## ordered SnSSe$_{0.75}$Te$_{0.25}$ in P3m1, trigonal
DFT (LDA) results
density of states within about 0.4 eV of the Fermi level: 0.171 states/eV per atom